{"compound": "regular-density glassy SiO2 (structure created by bond switching)", "system": "reaction Si-O + H2O → Si-OH + H-O of one molecule with one Si-O bond, attack on the Si of an SiO4 unit at one 1.63 Å bond chosen for a low saddle point, leaving O shared by 2 Si with a bridging angle of 130°", "method": "rev-vdW-DF2 on r²SCAN+rVV10 geometries", "remark": "barely checked against measurements; the glass is a bond-switching model; probably about 0.2 eV too low, to judge by coupled cluster on molecules", "reaction barrier measured from the free molecule and the empty glass [eV]": 0.44, "transition-state energy above the molecule's lowest state beside the bond [eV]": 0.62}